First-principles data

r²SCAN on r²SCAN+rVV10 geometries run on a free-standing (011) film of 8 cation layers cut from monoclinic (P21/c) ZrO2, bare (remark: not checked against measurements) finished: surface energy (mean of both faces) = 1.6 J m-2, relative energy ΔE referenced to monoclinic P21/c bulk = 470.3 meV per cation, absolute vacuum-level difference between the two surfaces = 0.00 eV
PBEsol on r²SCAN+rVV10 geometries run on slab model of the monoclinic HfO2 (001) surface (P21/c, free-standing, 6 cation layers), at -3% biaxial strain, bare (remark: not checked against measurements) finished: surface energy (mean of both faces, relative to the equally strained crystal) = 1.5 J m-2, E − E_bulk(monoclinic P21/c, unstrained) = 486.9 meV per cation, E_bulk(parent crystal, same strain) − E_bulk(monoclinic P21/c, unstrained) = 87.8 meV per cation, absolute vacuum-level difference between the two surfaces = 0.00 eV
one-shot HSE06 on r²SCAN+rVV10 orbitals and geometries run on a free-standing (011) film of 8 cation layers cut from monoclinic (P21/c) Hf0.5Zr0.5O2, Hf and Zr in alternate planes, with 2 H2O taken up on each face per 38 Å² cell (remark: the same calculation in r2SCAN+rVV10 missed its lab check) finished: surface energy (mean of both faces, relative to the crystal and free H2O at 0 K) = 0.1 J m-2, reaction energy per H2O taken up by the bare film (negative if exothermic) = -1.642 eV
PBEsol on r²SCAN+rVV10 geometries run on substrate-free alpha-Al2O3 film (R-3c corundum) with (10-10) orientation and 12 layers of cations, indexed on a 4.8 × 4.8 × 13.0 Å cell, with 6 H2O taken up on each face per 62 Å² cell (remark: the same calculation in r2SCAN+rVV10 missed its lab check) finished: surface energy (mean of both faces, relative to the crystal and free H2O at 0 K) = -0.4 J m-2, reaction energy per H2O taken up by the bare film (negative if exothermic) = -1.720 eV